Crystal; System; Method; Remark; Result
β-Si3N4(10-10) with 4.5 NH2 and 4.5 NH per nm²; band of the N-H stretch of NH bonded to two Si (5 modes per cell) at the reacting site before the step N-H* + HfCl4 → N-HfCl3* + HCl, 1.3 nm² cell; r²SCAN+rVV10; such values missed their lab check in r2SCAN+rVV10; "harmonic wavenumber (intensity-weighted mean) 3523 cm-1; anharmonic wavenumber (Morse estimate) 3365 cm-1; harmonic wavenumber with D in place of H 2574 cm-1"
α-cristobalite SiO2(101) surface with 4.9 single silanol groups per nm²; band of the symmetric C-H stretch of CH3 bonded to Hf (one mode per cell) at the reacting site after the step O-H* + Hf(MeCp)2Me(OMe) → O-Hf(MeCp)Me(OMe)* + MeCpH, 1.6 nm² surface cell; rev-vdW-DF2; "such values missed their lab check in r2SCAN+rVV10; the product may have lower forms"; harmonic wavenumber 2910 cm-1
hydroxylated (-111) surface of monoclinic HfO2 with 2.3 terminal OH/nm² and 2.3 bridging OH/nm²; band of the C-H stretch of CH bonded to two C and Ru (4 modes per cell) at the reacting site after the step O-H* + Ru(EtCp)(dmpd) → O-Ru(EtCp)* + Hdmpd (dmpd = 2,4-dimethylpentadienyl), 1.3 nm² surface cell; r²SCAN+rVV10; "such values missed their lab check in r2SCAN+rVV10; the product may have lower forms"; "harmonic wavenumber (intensity-weighted mean) 3205 cm-1; anharmonic wavenumber (Morse estimate) 3078 cm-1; harmonic wavenumber with D in place of H 2375 cm-1"
hydroxylated (0001) surface of α-Al2O3 at a bridging OH coverage of 15.3 nm⁻²; loss peak (mostly the O-H stretch of weakly hydrogen-bonded OH bonded to two Al) in the infrared difference spectrum (after less before, reacting groups only, field normal to the surface, 20 cm-1 line width) of the step O-SiMe3* + ZnEt2 → O-ZnEt* + SiMe3Et (earlier: SiMe3(NMe2) binds at O-H and loses NMe2 as HNMe2), 1.4 nm² surface cell; r²SCAN+rVV10; "such values missed their lab check in r2SCAN+rVV10; the product may have lower forms"; harmonic wavenumber 3890 cm-1